First-principles data

polar orthorhombic (Pca21) HfO2 with Y on 12.5% of the cation sites and compensating vacancies on 3.12% of the O sites ((001) film at 0% biaxial strain, one quasi-random Hf28Y4O62 cell, uniform polarization reversal with the polar and spacer layers swapping roles) was studied in r2SCAN (remark: not checked against measurements), where its switching barrier equals 49.9 meV per formula unit, its energy of the reversed state relative to the start, with the dopants left in place equals 41.0 meV per formula unit and its spontaneous polarization (half the charge switched along c) equals 41.4 μC/cm². Within r2SCAN, an O atom (bonded to 2 Ga and 1 Zn; 2.97 Å from the defect) at interstitial H (charge -1; as H on metal; nearest metals Zn at 1.6 Å, Zn at 1.7 Å, Ga at 2.8 Å, Ga at 3.3 Å and Zn at 3.4 Å) in amorphous GaZnO_x (Ga/Zn = 1/1) (remark: such values missed their lab check; a learned potential made the glass; usually not the lowest form at this charge; includes a lasting rearrangement of the glass) is found to have a quadrupole coupling C_Q of ¹⁷O of 5.79 MHz and a field-gradient asymmetry η of 0.66. the aqueous cleavage of the Ge-O bond of Ge(GeH3)3-OH (a cluster model of germanium) by HF2⁻ (3 further explicit waters, etchant at 1 mol/L, associative path) was studied in ωB97M-V/C-PCM//B3LYP-D4 (remark: this method missed its lab check; no saddle was found, so a constrained structure stands in for it), where its Gibbs energy of the third transition state relative to the separated reactants (Ge-O breaks, 25 °C) equals 25.9 kJ/mol. A Rh dopant on a Zn site (RhZn) in wurtzite ZnO (in its lowest form at each charge) was studied in r2SCAN (remark: not checked against measurements), where its transition level above valence band (+2/+1) equals 0.12 eV, its pressure coefficient of the transition level's height above the valence band (+2/+1) equals -13 meV/GPa and its pressure coefficient of the transition level's depth below the conduction band (+2/+1) equals 23 meV/GPa.